Simulation summary

CaGdB8 [Cmmm]
functional: DFT (r2SCAN)
incompressibility: 166 GPa